Computed values

At the r2SCAN+rVV10 level, CaAl2Si2-type BaMg<sub>2</sub>As<sub>2</sub> shows a density of 4.17 g/cm³, an energy above competing phases of -127 meV/atom and a cohesive energy of 3.55 eV/atom.